With HSE06@PBE, we obtain for a (010)-oriented CaCdS₂O₈ surface (Amm2, no. 38) (thickness t = 3.5 Å) a computed energy band gap of 5.09 eV. Calculations on In₃PAsSb (Imm2, no. 44) with HSE06 yield a computed energy band gap of 0.44 eV. With PBEsol, we obtain for a (010)-oriented InAlN₂ surface (Pmc2₁, no. 26) (thickness t = 5.8 Å) a computed energy band gap of 1.24 eV. As measured, Al0.5In0.5N (alloy, wurtzite, P63mc) has an optical gap of 2.56 eV (film, sputtered on sapphire, degenerate n-type 10^20-10^21 cm-3, Burstein-Moss shifted). Calculations on a 2D slab of molysite (ferric chloride) (3L) with rVV10 (remark: not the ground state) yield a computed energy band gap of 0.36 eV. Calculations on La4N2Se3 (Pnnm) with PBEsol yield a computed energy band gap of 1.06 eV. Calculations on In₂Ga₂BAlAs₆ (Cm, no. 8) with HSE06@PBE yield a computed energy band gap of 0.97 eV. With revPBE+D3(BJ), we obtain for Al2GaAs3 (Imm2) a computed energy band gap of 1.45 eV. Calculations on InGaAl₂N₄ (Pm, no. 6) with HSE06 yield a computed energy band gap of 2.57 eV.